Calculated properties

According to r2SCAN meta-GGA, Ba3MgO4 [Pm-3m] has a volume of 19.2 Å³/atom.